formula  symmetry  system  method  remark  result
WO3  P4/nmm  -  r2SCAN meta-GGA  without LO-TO splitting  highest optical phonon frequency at Γ 1055 cm⁻¹
tetragonal Sr2ScO3Cl  P4/nmm  +3% [110] uniaxial strain, lateral dimensions fixed  HSE06 hybrid DFT  -  theoretical min. direct gap 5.574 eV